Calculated properties

At the RPA@PBEsol level, NbCo2Ti (space group Fm-3m) (remark: doubtful: it includes the strain energy of another functional's geometry) shows a ΔEf of -0.16 eV/atom.
At the r2SCAN+SOC level, Nb5Ru (space group P4/mmm) shows a ΔEf of -0.16 eV/atom.
At the PBEsol level, AlGa2PAs2 (space group I-4m2) shows a ΔEf of -0.38 eV/atom.
According to r2SCAN, ZnCdAl2As2O2 (space group P21) has a ΔEf of -1.12 eV/atom.
At the PBEsol level, LuAlB2O6 (space group R-3) shows a ΔEf of -2.99 eV/atom.
According to r2SCAN, Ga3Sb2As (space group P-1) has a ΔEf of -0.19 eV/atom.
At the PBEsol+D3(BJ) level, CsK3H4S4 (space group R3m) (remark: doubtful: it includes the strain energy of another functional's geometry) shows a ΔEf of -0.86 eV/atom.
According to HSE06, WIr (space group P4/nmm) has a ΔEf of -0.12 eV/atom.
According to r2SCAN+rVV10+SOC, Be2Zn3S2Se3 (space group R3m) (remark: doubtful: it includes the strain energy of another functional's geometry) has a ΔEf of -0.92 eV/atom.
At the r2SCAN level, LiTaO2 (space group P6_3/mmc) shows a ΔEf of -2.62 eV/atom.
At the PET-MAD-S 1.6 (machine-learned potential) level, Au3Ag (space group Pmm2) shows a ΔEf of -0.01 eV/atom.
According to HSE06, Sc2RuCo3 (space group R-3m) has a ΔEf of -0.43 eV/atom.
At the SG4 level, Zn3CdHg2Se4Te2 (space group Cm) (remark: doubtful: it includes the strain energy of another functional's geometry) shows a ΔEf of -0.35 eV/atom.
At the OFR2 level, Mg2SiSe4 (space group Fd-3m) shows a ΔEf of -0.84 eV/atom.
According to PBEsol, K2CaIBr3 (space group Cm) has a ΔEf of -1.93 eV/atom.
According to RPA@r2SCAN, YIrH6 (space group R-3m) has a ΔEf of -0.42 eV/atom.
At the LDA level, HfS2BrCl (space group P1) (remark: doubtful: it includes the strain energy of another functional's geometry) shows a ΔEf of -1.50 eV/atom.
At the HSE06 level, Ge7Si9 (space group R3m) (remark: doubtful: it includes the strain energy of another functional's geometry) shows a ΔEf of 0.02 eV/atom.
At the PBEsol level, SrLaNS (space group R3m) shows a ΔEf of -1.71 eV/atom.
At the r2SCAN level, NiGaAl (space group F-43m) shows a ΔEf of -0.40 eV/atom.
According to r2SCAN+rVV10, GeSbTe3 (space group R3m) has a ΔEf of -0.06 eV/atom.
At the optB86b-vdW level, WSn3S6Te2 (space group P3m1) (remark: doubtful: it includes the strain energy of another functional's geometry) shows a ΔEf of -0.25 eV/atom.
According to BEEF-vdW, W5VN6 (space group P-6m2) has a ΔEf of -0.20 eV/atom.
At the MACE-MPA-0 (machine-learned potential) level, Y3LuO6 (space group P3m1) shows a ΔEf of -3.67 eV/atom.
According to RPA@r2SCAN, V3Re2WP6 (space group P-31m) has a ΔEf of -0.56 eV/atom.
According to rVV10, SnHgSeTe (space group P6_3mc) has a ΔEf of -0.10 eV/atom.
According to r2SCAN+D3(BJ), Mg6InSn (space group P-6m2) has a ΔEf of -0.13 eV/atom.
According to optB88-vdW, HfZrInGa (space group P4mm) (remark: doubtful: it includes the strain energy of another functional's geometry) has a ΔEf of -0.33 eV/atom.
At the LDA+SOC level, Sr3Mg2Cu2As4 (space group P-3m1) shows a ΔEf of -0.91 eV/atom.
At the PBEsol level, CdHg2ZnTe4 (space group R3m) shows a ΔEf of -0.25 eV/atom.
According to r2SCAN, Sc2AuAg (space group P4/mmm) has a ΔEf of -0.59 eV/atom.
According to TM, MgLaPd2Ga (space group I-4m2) has a ΔEf of -0.65 eV/atom.